First-principles data

the reaction (CH3)3CN* → CH3C(CH3)N* + CH3* on N-terminated ε-TaN(10-11); rev-vdW-DF2 (remark: not checked against measurements); ΔE of reaction with adsorbates at infinite separation -0.13 eV
isolated slab with 5 metal-atom layers built from bulk P42/nmc HfO2 in the (101) orientation, indexed in a 3.6 × 3.6 × 5.2 Å basis, double-sided H2O adsorption, 5 per side per 45 Å² cell; r2SCAN+rVV10 (remark: not checked against measurements; it may have no barrier to the lower form; only metastable); average bond length of 3-fold coordinated surface O 2.10 Å; average q_Bader of surface O bound to 3 cations -1.32 e; average bond length of 4-fold coordinated surface O 2.18 Å; average q_Bader of surface O bound to 4 cations -1.34 e; mean surface M–(μ_1-OH) distance 2.07 Å; average Bader charge per surface OH with 1 cation neighbor -0.67 e
strained Si(001)-2x1:H (+3.0% in-plane, negative for compression), reaction H* + H* → H2(g) (recombinative desorption) with one atom from each of two neighbouring top atoms that aren't dimerised (SiH-H and SiH-H), 2.51 nm² slab cell; ωB97M-V//r2SCAN+rVV10 with a CCSD(T) cluster correction (remark: not checked against measurements); ΔE_rxn (separated products) 0.34 eV; pre-desorption reaction energy (to adsorbed products) 0.31 eV; desorption energy of the gaseous product 0.02 eV
gaseous Ru(OMe)2⁻, anion of: dimethoxoruthenium; ωB97M-V//ωB97X-D3(BJ); ground-state spin multiplicity (2S + 1) 4
interstitial C at the 52.2° Σ75 asymmetric GB in bcc Mo with (3 -4 0)/(2 -11 10) planes, MLIP stability rank 102/140 (rank 1 most stable), solute coverage 0.67 atoms/nm²; PBEsol + Landauer transport (remark: the same calculation in r2SCAN missed its lab check on pure metals' clean boundaries); increase in resistance-area product over the clean boundary 0.057 fΩ m²; ASR (area-specific resistance) 0.963 fΩ m²; R̄ (incident from (3 -4 0) grain) 54.3 %; R̄ (incident from (2 -11 10) grain) 53.6 %; specific Landauer conductance (per unit area) 0.5600 ×10¹⁵ S/m²
underdense amorphous InGaZnO4 of density 5.24 g/cm³, O atom (bonded to 1 In and 2 Ga; to 2 In and 2 Ga without the defect; 2.86 Å from the defect) at an O vacancy holding two H (charge 0; as two H on metals; the missing O was bonded to 2 In and 2 Zn; nearest metals Zn at 2.1 Å, In at 2.2 Å, Zn at 2.6 Å, In at 3.2 Å and Ga at 3.4 Å); HSE06 on r2SCAN geometries (remark: such values missed their lab check; a learned potential made the glass; includes a lasting rearrangement of the glass; the sign means little, as η is near 1); ¹⁷O C_Q 2.96 MHz
P42/nmc-phase Hf0.5Zr0.5O2 whose cation sites are 9.38% Ba and whose O sites are 4.69% vacant, the vacancies compensating the dopant, σ = 0, single SQS configuration, Zr15Hf14Ba3O61; r2SCAN+rVV10 (remark: this method missed its lab check; a more distorted form of the stress-free polar phase is lower; the tetragonal cell is distorted, and is tetragonal only on average); energy relative to the polar orthorhombic Pca2_1 phase -42.9 meV per formula unit
perovskite SrTiO3 with 1 Sr replaced by La and 1 Ti by Al in a supercell of 4 formula units, lowest-energy ordering found, film strained -2% biaxially in the (001) plane, symmetry P2, pseudocubic axes chosen so that a ≤ b; PBEsol on r2SCAN+rVV10 geometries (remark: this method missed its lab check; for one orientation of the dopants); optical dielectric constant ε_opt (E ∥ a) 5.68; electronic dielectric constant ε_∞ along b 5.81; ε^∞_cc 5.65